{"compound": "α-cristobalite SiO₂(101) surface with 4.9 single silanol groups per nm²", "system": "band of the O-H stretch of OH bonded to Si (3 modes per cell) at the reacting site before the step O-H* + HfBr4 → O-HfBr3* + HBr, cell area 1.6 nm²", "method": "r2SCAN+rVV10", "remark": "not checked against measurements", "per-cell infrared absorption intensity for light polarized normal to the surface [km/mol]": 13}
{"compound": "wz-AlN:Ca,Ge with 12.5% Ca and 12.5% Ge as percentages of all cation sites", "system": "cell relaxed to zero stress, single Al₃₆Ca₆Ge₆N₄₈ SQS, all units switched together via the layered hexagonal phase", "method": "HSE06 on r2SCAN+rVV10 geometries", "remark": "not checked against measurements", "barrier height for polarization switching [meV per formula unit]": 272.2}
{"compound": "gas-phase reaction SiH2Br2 + H2O → SiH2Br(OH) + HBr", "method": "r2SCAN-D4//PBE0-D3(BJ)", "remark": "not checked against measurements; the barrier from the reactants' complex may be much higher", "ΔH‡ (298 K), one step, relative to separated reactants [kJ/mol]": 35.8}
{"compound": "pristine W(110)", "system": "(cyclopentadienyl)tris(dimethylamido)hafnium adsorbed, 1.13 nm² supercell", "method": "transition-state theory on r2SCAN+rVV10", "remark": "crowded by its periodic images; the adsorbed molecule has a nearly broken bond", "Arrhenius activation energy for molecular desorption (250 °C) [eV]": 4.24, "log10 of the pre-exponential factor for molecular desorption in s⁻¹ at 250 °C": 21.7, "log10 of the first-order rate constant for molecular desorption in s⁻¹ at 150 °C": -28.9, "log10 of the first-order rate constant for molecular desorption in s⁻¹ at 250 °C": -19.2, "log10 of the first-order rate constant for molecular desorption in s⁻¹ at 350 °C": -12.6, "log10 of the first-order rate constant for molecular desorption in s⁻¹ at 450 °C": -7.9}
{"compound": "Al(CH3CH(CH2)CH3)3 adsorbed on Al/Co-terminated CoAl(110) precovered with 3.8 CO per nm²", "system": "1.6 nm² cell", "method": "rev-vdW-DF2", "remark": "an adsorbed state may be short-lived; it may split as it lands", "net Bader charge of the adsorbate [e]": 0.08, "Δφ on adsorption [eV]": -0.65, "maximum harmonic vibrational wavenumber of the adsorbate [cm-1]": 3037}
{"compound": "MoO(HCl)N adsorbed on Mo/N-terminated β-Mo2N(001)", "method": "rev-vdW-DF2", "remark": "some starts fell apart, so it may be short-lived", "adsorbate Mo–O bond length [Å]": 1.83}
{"compound": "gaseous SnFCl2⁺", "system": "singlet, cation of: dichlorofluorotin", "method": "ωB97X-D3(BJ)", "stockholder (Hirshfeld) charge on Sn [e]": 1.03, "stockholder (Hirshfeld) charge on F [e]": -0.18, "q_Hirshfeld per Cl atom [e]": 0.08}
{"compound": "rutile TiO₂/GeO₂ (100) superlattice", "system": "3/1 cation-plane stacking, zero stress, P2/m symmetry", "method": "r2SCAN+rVV10", "remark": "not checked against measurements", "effective coordination number of Ge": 6, "maximum germanium offset with respect to its site in the ideal structure [Å]": 0.00, "maximum oxygen offset with respect to its site in the ideal structure [Å]": 0.07}
{"compound": "amorphous In-Zn oxide (In:Zn = 1:3)", "system": "Zn atom (neighbours O at 1.93, 2.04, 2.12 and 2.15 Å; H at 1.77 Å; nearest metal Zn at 2.66 Å; 1.77 Å from the defect) at interstitial H (charge -1; as H on metal; nearest metals Zn at 1.8 Å, Zn at 1.9 Å, In at 2.1 Å, Zn at 2.9 Å and Zn at 3.0 Å)", "method": "r2SCAN", "remark": "such values missed their lab check; a learned potential made the glass; usually not the lowest form at this charge; the sign means little, as η is near 1", "⁶⁷Zn quadrupolar coupling constant C_Q [MHz]": 7.3, "quadrupolar asymmetry": 0.97}
{"compound": "gaseous MoCpH2", "system": "name: (cyclopentadienyl)dihydridomolybdenum", "method": "binary-encounter-Bethe (BEB) theory on Hartree-Fock orbitals with an ωB97M-V threshold", "remark": "not checked against measurements; Hartree-Fock's electronic state may differ from DFT's", "total electron ionization cross section at 8 eV [Å²]": 0.0245, "total electron ionization cross section at 10 eV [Å²]": 0.391, "total electron ionization cross section at 12 eV [Å²]": 1.41, "total electron ionization cross section at 15 eV [Å²]": 3.38, "total electron ionization cross section at 20 eV [Å²]": 6.82, "total electron ionization cross section at 30 eV [Å²]": 11.7}
{"compound": "diffusion of the Al self-interstitial along the coincidence interface of Al-terminated θ-CuAl2(001) with two sheets of graphene", "system": "graphene strained by 3.5% and -0.4% to fit a 3:20 surface-cell match at 15° rotation", "method": "RPBE+D4", "remark": "the same calculation in r2SCAN missed its lab check; an idealized interface; its dispersion energy is unsure; the defect's lowest form includes an antisite, and might come apart", "lowest-direction migration energy relative to bulk [eV]": -0.46, "migration barrier in the easiest direction minus the bulk's, plus the segregation energy [eV]": -1.18}
{"compound": "amorphous-phase Ta₂O₅", "system": "one N2 molecule, at the bottleneck in one periodic cell, closest contact 2.43 Å between N of the gas and O of the glass, opening centred 2.17 Å from the nearest atom of the undisturbed structure", "method": "r2SCAN on r2SCAN+rVV10 geometries", "remark": "not checked against measurements; a learned potential made the glass; what the saddle joins is unconfirmed; the top is approximate, as no saddle converged", "gas permeation barrier, taken as the maximum insertion energy along the easiest path through the glass with respect to the free gas [eV]": 2.96, "migration barrier from the lowest-energy site to the highest saddle point on the most favorable path through the glass [eV]": 2.38}
{"compound": "heavily As-doped 4H-SiC (P6_3mc) with 2.08% substitution on the C sublattice (1.0×10²¹ cm⁻³)", "system": "neutral dopant in a periodic supercell, hexagonal site with 4 Si neighbors, undoped r2SCAN lattice parameters, 3m site symmetry, without SOC", "method": "LAK on r2SCAN geometries", "remark": "not checked against measurements; another form is close in energy, and other methods may prefer it", "doped-to-undoped band velocity ratio at the Fermi surface, corrected for supercell band folding": 0.97, "spectral weight of the band crossing EF after unfolding [%]": 95, "relative As weight in the band's Fermi-surface states [%]": 2.4, "wavefunction weight of the undoped band on the replaced atom at kF [%]": 0.4}
{"compound": "one Mo atom on suspended single-layer 1H-WS₂ with a vacancy cluster of one W plus three nearest-neighbour S atoms, cut from the top face", "system": "as adsorbed, bottom-side approach", "method": "r2SCAN+rVV10", "remark": "this method missed its lab check", "h above the central plane of the sheet [Å]": -0.11}
{"compound": "CH₃N(C)CH₂CCH₂/Ni(111)", "method": "rev-vdW-DF2", "net Bader charge of the adsorbate [e]": -0.60, "Δφ on adsorption at 0.85 nm² per adsorbate [eV]": -1.54, "maximum harmonic vibrational wavenumber of the adsorbate [cm-1]": 3044}
{"compound": "gas-phase dissociation AuMe⁻ → Au + CH3⁻", "method": "ωB97M-V//ωB97X-D3(BJ)", "remark": "not checked against measurements", "energy change on dissociation at 0 K [eV]": 3.02}
{"compound": "Al₃Sc", "space_group": "Pm3̄m", "system": "point defect Iᵢ, most stable site, I takes a site of Al and pushes that atom out, I next to 10 Al and 4 Sc, host Al displaced off the lattice sites", "method": "r2SCAN", "I LVM energy (lowest of 3 modes, fixed host) [meV]": 13, "I LVM energy (middle of 3 modes, fixed host) [meV]": 14, "highest I vibrational frequency ħω in the rigid-lattice approximation [meV]": 14}
{"compound": "neutral Xe atom interacting with a neutral Pt atom in vacuum", "system": "zero of energy at infinitely separated atoms, lowest electronic state obtained", "method": "scalar-relativistic CCSD(T)", "remark": "not checked against measurements", "interaction energy ΔE_int at 1.1 Å [eV]": 221.9}
{"compound": "atomic H adsorbed on fluorinated anatase TiO2(001), with 4.7 terminal F per nm²", "system": "adsorbate surface density 0.78 × 10¹⁸ m⁻²", "method": "RPBE-D3//r2SCAN+rVV10", "remark": "not checked against measurements; a self-trapped state could be lower; the gap nearly closes, so it's sensitive to the cell and method; distant slab atoms move, so it may depend on the cell's size; the real surface's reconstruction is left out", "adsorption energy (negative if bound) [eV]": -1.93, "binding energy relative to ½ H₂ (negative = more stable than ½ H₂) [eV]": 0.35}
{"compound": "amorphous InGaZnO4", "system": "In atom (neighbours O at 2.10, 2.12, 2.12, 2.17 and 2.18 Å; nearest metal Ga at 3.26 Å; 2.5 Å from the defect) at interstitial H (charge +1; as a hydroxyl; nearest metals Ga at 2.4 Å, Ga at 2.5 Å, In at 2.5 Å, In at 2.6 Å and Zn at 3.3 Å)", "method": "r2SCAN", "remark": "not checked against measurements; a learned potential made the glass; without the cell's charged background, about 0.2 eV higher per unit of positive charge; with the core hole its sign may differ", "ΔEB(In 1s, initial state) with respect to the pristine-film In average [eV]": 0.17, "ΔEB(In 1s, initial state) with respect to the same site in the defect-free cell [eV]": 0.39}
{"compound": "aqueous-phase rupture of the Si–O linkage by the OH⁻ ion in a silylated oxide or low-permittivity film modeled as the cluster Si(CH₃)₃-OSi(OH)₃", "system": "3 additional explicit H₂O, etchant at 1 mol L⁻¹, associative reaction path", "method": "ωB97M-V/C-PCM//B3LYP-D4", "remark": "this method missed its lab check", "free energy of the pre-reaction complex with respect to the isolated reactants at 25 °C [kJ/mol]": -9.8, "relative Gibbs energy of TS1 (Si-O formation, 25 °C, separated reactants taken as zero) [kJ/mol]": 69.3, "relative Gibbs energy of the intermediate adduct (25 °C, separated reactants taken as zero) [kJ/mol]": 58.8, "G(TS2) − G(separated reactants) for the Si–O bond-breaking step at 25 °C [kJ/mol]": 68.6, "Gibbs free energy of the product complex relative to the separated reactants at 25 °C [kJ/mol]": 2.8}
{"compound": "gadolinium- and titanium-doped Pca2_1 HfO₂ with the two dopants on 6.25% and 3.12% of the cation sites respectively and 1.56% of the O sites vacant for charge compensation", "system": "σ = 0, one Hf₂₉Gd₂TiO₆₃ SQS supercell, coherent polarization reversal with polar/spacer layer exchange", "method": "r2SCAN+rVV10", "average relative displacement of anions and cations on polarization reversal [Å]": 0.542, "average dynamical charge per anion along the switching path [e]": -1.94}
{"compound": "Si(111) surface with each topmost Si atom bonded to one F atom", "system": "etch step (*Si)3SiF + MeOH(g) → (*Si)3Si(OCH3) + HF(g) (MeOH replacing F), 1.15 nm² surface cell", "method": "HSE06-D3(BJ)//r2SCAN+rVV10", "remark": "not checked against measurements", "pre-reaction adsorption energy (negative = favorable) [eV]": -0.27, "ΔE (separated reactants → separated products) [eV]": 0.05, "reaction energy before product desorption (relative to isolated reactants) [eV]": -0.09, "desorption energy of the gas-phase product [eV]": 0.14}
{"compound": "(101̄0) face of AlN with one F adsorbed on each topmost Al site and one H on each topmost N site", "system": "etch step *AlF + *NH + HCl(g) → *AlF-Cl + *NH-H (HCl splitting its H-Cl bond over AlF and NH), 0.93 nm² surface cell", "method": "RPBE//r2SCAN+rVV10", "remark": "not checked against measurements", "pre-reaction adsorption energy (negative = favorable) [eV]": 0.01, "ΔE (separated reactants → product) [eV]": 2.31}
{"compound": "tetragonal (P42/nmc) Hf0.25Zr0.75O2 with Ge on 6.25% of the cation sites", "system": "stress-free, one quasi-random Zr23Hf7Ge2O64 cell", "method": "r2SCAN+rVV10", "effective coordination number of Ge": 4.0, "average bond length of Ge [Å]": 1.797, "effective coordination number of Zr": 6.5, "average bond length of Zr [Å]": 2.141, "effective coordination number of Hf": 6.6, "average bond length of Hf [Å]": 2.137}
{"compound": "reaction Ir(CO)(N₂)(g) → Ir(CO)(g) + N₂(g)", "method": "r2SCAN-D4//ωB97X-D3(BJ)", "remark": "not checked against measurements", "0 K bond dissociation energy [eV]": 1.30}
{"compound": "RuO(OH)* → RuO₂* + H* on Ru(0001)", "method": "harmonic transition-state theory on RPBE//rev-vdW-DF2", "base-10 logarithm of the forward reaction rate constant in s⁻¹ at 200 °C": 4.0, "base-10 logarithm of the forward reaction rate constant in s⁻¹ at 300 °C": 5.6, "base-10 logarithm of the forward reaction rate constant in s⁻¹ at 400 °C": 6.8, "log10 of the reverse reaction rate per site in s⁻¹ at unit coverages and 300 °C": 6.7}
{"compound": "Al2Ti", "space_group": "Cmmm", "system": "0.2 at.% excess Ti, with the a axis shorter than b", "method": "RPBE + dilute-defect thermodynamics", "remark": "the same calculation in r2SCAN missed its lab check on diffusion in compounds; a lower path may exist", "effective activation energy of Ti vacancy diffusion along the c axis at 300 °C (formation + migration) [eV]": 4.96, "Q_eff for c-axis diffusion via divacancies at 300 °C, E_f + Em [eV]": 4.67}
{"compound": "wurtzite GaN with Mg on 4.17% of the cation sites and Ta on 2.08% of the cation sites", "system": "stress-free, one quasi-random Ga45Mg2TaN48 cell", "method": "r2SCAN", "remark": "not checked against measurements", "electromechanical coupling factor kt² [%]": 1.7}
{"compound": "dissociative ionization of gas-phase SiFCl₂ by electron impact to give SiFCl⁺ + Cl + 2e⁻", "method": "ωB97M-V//ωB97X-D3(BJ)", "remark": "not checked against measurements", "0 K thermochemical threshold energy [eV]": 12.73}
{"compound": "4H-CSi", "system": "(P_Si–V_C) defect complex, ground-state structure at each charge state q", "method": "HSE06", "remark": "not checked against measurements", "relaxation volume ΔV_rel of the +1 charge state, Fermi energy at the valence band edge [Å3]": -2.3, "defect relaxation volume in charge state +1 at EF = E_CBM [Å3]": -1.9, "strain derivative of the defect formation energy, dE_f/dε, for biaxial tension in the (001) plane, q = +1, EF at the VBM [meV/%]": 245, "strain sensitivity of the charged-state formation energy at the VBM, q = +1, uniaxial tensile stress along [100], signed per unit tensile strain [meV/%]": 97}
{"compound": "amorphous indium zinc oxide (1:5 In:Zn) with one O replaced by F", "system": "average over sites", "method": "HSE06", "remark": "a learned potential made the glass; not checked against measurements; the sites that gave a value needn't be typical", "energy change on filling the oxygen vacancy from ½F₂ (charge 0 before and +1 after, Fermi level at the conduction band edge, negative if favourable) [eV]": -4.63, "energy change on filling the oxygen vacancy from ½F₂ (charge +2 before and +1 after, Fermi level at the conduction band edge, negative if favourable) [eV]": -4.23}